DFT results

intermetallic Nb2Pt, (101)-oriented film, approx. thickness 12 Å, V instead of the outermost Nb by DFT-PBEsol → near-Fermi-level density of states (DOS, window half-width ≈ 0.2 eV) 1.148 states/eV per atom, spin polarisation in the vicinity of the Fermi level 4.52 %, max. atomic spin moment m_s 1.663 μ_B
Y4Ag2ZnAl (space group R-3m), (10-10) surface, 4.4 Å film by r2SCAN+SOC → near-Fermi-level density of states (DOS, window half-width ≈ 0.2 eV) 1.002 states/eV per atom
zirconium tantalum selenide (Zr2TaSe6) (space group R-3), two-dimensional crystal, 2 ML by HISS+SOC (remark: doubtful: the average over energy may be far from the value at the Fermi level itself, and can even change the other way) → near-Fermi-level density of states (DOS, window half-width ≈ 0.2 eV) 0.326 states/eV per atom
titanium gallium carbide (Ti6Ga2C) (space group Fm-3m) by DFT-PBEsol → near-Fermi-level density of states (DOS, window half-width ≈ 0.2 eV) 1.210 states/eV per atom, spin polarisation in the vicinity of the Fermi level -25.88 %, max. atomic spin moment m_s 0.186 μ_B
intermetallic Co4PtAl5 (space group P4/mmm), (110) face, thickness t = 7.9 Å by DFT (r2SCAN) → near-Fermi-level density of states (DOS, window half-width ≈ 0.2 eV) 0.401 states/eV per atom, spin polarisation in the vicinity of the Fermi level -28.42 %, max. atomic spin moment m_s 1.260 μ_B
intermetallic Sc4PtNi3 (space group R-3m), (11-20) face, thickness t = 4.5 Å by hybrid DFT (HSE06) (remark: doubtful) → near-Fermi-level density of states (DOS, window half-width ≈ 0.2 eV) 0.609 states/eV per atom
BaPd2Au (space group R-3m), (11-20) surface, 4.6 Å film by HISS → near-Fermi-level density of states (DOS, window half-width ≈ 0.2 eV) 0.466 states/eV per atom
intermetallic Pu2Rh2In (space group P4/mbm), (100) face, thickness t = 11.1 Å by DFT (LDA) → near-Fermi-level density of states (DOS, window half-width ≈ 0.2 eV) 3.151 states/eV per atom, spin polarisation in the vicinity of the Fermi level 79.05 %, max. atomic spin moment m_s 4.815 μ_B
titanium nickel antimonide (TiNiSb) (space group F-43m), (110) face, thickness t = 10.4 Å by HISS → near-Fermi-level density of states (DOS, window half-width ≈ 0.2 eV) 0.323 states/eV per atom
intermetallic Sc4PdIn3 (space group P4/mmm), (110) face, thickness t = 9.3 Å by r2SCAN+D3(BJ) → near-Fermi-level density of states (DOS, window half-width ≈ 0.2 eV) 0.726 states/eV per atom
intermetallic Rh2PtIn (space group I4/mmm), (100) face, thickness t = 4.0 Å by hybrid DFT (HSE06) → near-Fermi-level density of states (DOS, window half-width ≈ 0.2 eV) 0.919 states/eV per atom
titanium zirconium tantalum selenide (TiZrTaSe6) (space group R3), two-dimensional crystal, 2 ML by vdW-DF-cx → near-Fermi-level density of states (DOS, window half-width ≈ 0.2 eV) 0.458 states/eV per atom
intermetallic HfTa6Mo2 (space group C2/m) by DFT-PBEsol → near-Fermi-level density of states (DOS, window half-width ≈ 0.2 eV) 1.014 states/eV per atom, G_H 72.01 GPa, E_Hill 193.2 GPa, ν (Hill average) 0.341, longitudinal wave velocity of the polycrystalline aggregate 4.406 km/s, transverse elastic wave velocity in the polycrystal 2.162 km/s
intermetallic InSn (space group P-6m2), (11-20) face, thickness t = 19.4 Å by DFT-PBEsol (remark: doubtful) → near-Fermi-level density of states (DOS, window half-width ≈ 0.2 eV) 0.595 states/eV per atom
intermetallic LaYAu4 (space group P4/mmm), (110) face, thickness t = 10.6 Å by r2SCAN+rVV10 → near-Fermi-level density of states (DOS, window half-width ≈ 0.2 eV) 0.472 states/eV per atom
Pd2AsTe (space group P21/c), (010) surface, 6.4 Å film by hybrid DFT (HSE06) → near-Fermi-level density of states (DOS, window half-width ≈ 0.2 eV) 0.408 states/eV per atom